| Crystal | Space group | System | Theory | Remark | Isotropic hyperfine parameter a(⁶⁹Ga) [MHz] | Axial hyperfine coupling constant b of ⁶⁹Ga (with A∥ = a + 2b) [MHz] |
|---|---|---|---|---|---|---|
| wurtzite GaN | P63mc | Mn on Ga's site next to a vacancy of N, charge +2, spin 3/2, about Cs symmetry, nucleus: Ga with 3 N at 1.89 to 1.90 Å, 3.48 Å from the atom with the most spin, mean of 2 alike | DD-PBE0 on HSE06 geometries | may be spin-contaminated; the isotropic part lacks core polarization | -25.0 | -8.23 |